DFT results

hybrid DFT (HSE06) gives W incorporated on the Sc sublattice (WSc) in ScZrRuIr (F$\bar{4}$3m) (1 out of 8) a substitution energy of 3.99 eV.
DFT (r2SCAN) predicts that Cr substituting for Al in MgAl2O4 (I41/amd) (1 in 8) has a lattice constant a of 5.738 Å, a lattice constant c of 8.110 Å, a mean distance from the doped site to its 6 nearest neighbours of 1.991 Å and a change in volume per atom of 1.299 %.
DFT (r2SCAN) gives Se substituting for O in Cs2IrOCl5 (Cmcm) (1 in 4) (remark: doubtful: two programs disagree under PBEsol) a net spin moment of the cell of 4 μB.
hybrid DFT (HSE06) predicts that the (010) ordered Mg$_{0.5}$Cd$_{0.5}$S surface (Pmmn) (d$_{slab}$ = 10.6 Å) has a computed band gap of 2.44 eV.
DFT (r2SCAN) gives CaSn$_4$Se$_5$ (Immm) a computed widest gap near the Fermi level of 0.210 eV and a computed gap between filled and empty levels of 0.210 eV.
mTASK predicts that the (100) KHS surface (Cmcm) (d$_{slab}$ = 4.6 Å) has an ionization potential of 4.98 eV.
DFT (PBEsol) gives a neutral Sc-on-Hf antisite defect (ScHf) (next to 12 Al, 3 Hf and 1 Sc) in ScHf$_3$Al$_8$ (P3m1) (supercell of 36 atoms) a density of states within about 0.4 eV of the Fermi level of 0.439 states/eV per atom.
r²SCAN+SOC predicts that the (11$\bar{2}$0) Ga$_4$N$_3$P surface (R3m) (d$_{slab}$ = 5.0 Å) has an electron affinity of 4.25 eV.
DFT (LDA) predicts that a neutral Zr interstitial in Zr3Ti2Pt3 (P63/mcm) (32-atom cell, from the pure elements) (remark: doubtful: it includes the strain energy of another functional's geometry) has a defect formation energy of 1.54 eV.
DFT (r2SCAN) predicts that the (110) Sc$_4$OsCl$_4$ surface (C2/c) (d$_{slab}$ = 15.9 Å) has a computed smallest direct gap of 0.883 eV.
PET-OMAD-S (machine-learned potential) predicts that Pt2Cu3 (P42/m) (remark: without LO-TO splitting) has a top optical phonon of 227 cm⁻¹.
hybrid DFT (HSE06) gives P incorporated on the N sublattice (PN) (site 2 of 7) in YSc$_5$AlN$_7$ (Cm) (1 out of 14) (remark: doubtful: it includes the strain energy of another functional's geometry) a substitution energy of 2.06 eV.
hybrid DFT (HSE06) predicts that neutral N in an interstitial position (N$_{i}$) in BaCo$_2$Ga$_9$ (P6/mmm) (supercell of 24 atoms) has a density of states within about 0.4 eV of the Fermi level of 0.205 states/eV per atom.
v2-sregTM predicts that Ba$_2$CaBiO$_6$ (R$\bar{3}$) has a density of states within about 0.4 eV of the Fermi level of 0.847 states/eV per atom.
DFT (PBEsol) predicts that a neutral Bi-on-Ca antisite defect (BiCa) in CaLa$_2$CBi (P4/mmm) (30-atom host supercell, chemical potentials taken from the elemental phases) has a defect formation energy of 0.24 eV.
DFT (r2SCAN) predicts that Na substituting for Ti in delta′-Ti2N (I41/amd) (1 in 20) has a density of states within about 0.4 eV of the Fermi level of 0.507 states/eV per atom.
DFT (r2SCAN) predicts that Heusler ZrCu$_2$In has a density of states within about 0.2 eV of the Fermi level of 0.312 states/eV per atom and a mean Fermi velocity of 7.336 10⁵ m/s.
vdW-DF gives Cu incorporated on the Ag sublattice (CuAg) in YAgIn$_5$ (P4/mmm) (1 out of 4) a density of states within about 0.4 eV of the Fermi level of 0.423 states/eV per atom.
DFT (LDA) predicts that Ti$_3$Mn$_3$Cr$_2$ (R$\bar{3}$m) has a density of states within about 0.4 eV of the Fermi level of 0.982 states/eV per atom.
DFT (PBEsol) gives the (10$\bar{1}$0) CaTaN$_2$ surface (R$\bar{3}$m) (d$_{slab}$ = 9.1 Å) a density of states within about 0.2 eV of the Fermi level of 0.447 states/eV per atom.
MS2 gives the (110) BeGeAs$_2$ surface (I$\bar{4}$2d) (d$_{slab}$ = 11.4 Å) (remark: doubtful: it includes the strain energy of another functional's geometry) a surface energy of 0.97 J/m².
MACE-MPA-0 (machine-learned potential) gives the (10$\bar{1}$1) Nd$_2$O$_2$S surface (P$\bar{3}$m1) (d$_{slab}$ = 6.0 Å) a surface energy of 1.31 J/m².
LDA (VWN) gives Ba incorporated on the Sr sublattice (BaSr) in SrSiO$_3$ (Pm$\bar{3}$m) (1 out of 8) a computed widest gap near the Fermi level of 2.686 eV and a computed gap between filled and empty levels of 2.686 eV.
DFT (LDA) gives the (10-10) surface of kotulskite (PdTe) (P63/mmc) (14.4 Å film) a density of states within about 0.2 eV of the Fermi level of 0.501 states/eV per atom.
SevenNet-0 (machine-learned potential) gives a neutral O vacancy in RhPdO2 (R-3m) (28-atom cell, from the pure elements) a defect formation energy of 1.84 eV.
optB88-vdW gives Zn incorporated on the Mg sublattice (ZnMg) (next to 4 Au, 4 Ir and 6 Mg) in Mg$_3$IrAu$_2$ (P4/mmm) (1 out of 12) a density of states within about 0.4 eV of the Fermi level of 0.297 states/eV per atom.
BEEF-vdW gives the (11$\bar{2}$0) Mo$_2$C surface (R$\bar{3}$m) (d$_{slab}$ = 10.4 Å) (remark: doubtful: it includes the strain energy of another functional's geometry) a surface energy of 3.26 J/m².
r²SCAN+rVV10 gives SrPb2O2Cl2 (C2/m) an energy of formation of -1.96 eV per atom.
DFT (PBEsol) gives ordered BaAl$_{0.5}$In$_{0.5}$SnH (Pm) an energy of mixing from BaInSnH and BaAlSnH in the P3m1 structure of 1.895 meV/atom.
rev-vdW-DF2 predicts that ScFe2SiC (Cmcm) has a density of states within about 0.4 eV of the Fermi level of 0.852 states/eV per atom.
hybrid DFT (HSE06) predicts that ScMnRuSi$_2$ (I$\bar{4}$m2) (remark: doubtful: it includes the strain energy of another functional's geometry) has an energy of formation of -0.72 eV per atom.
DFT (PBEsol) predicts that K$_4$As$_3$PH$_4$ (P1) has a mean electron mass of 0.43 electron masses.